- orthorhombic ZnYGaSn (Pmmm): PBEsol incompressibility 73 GPa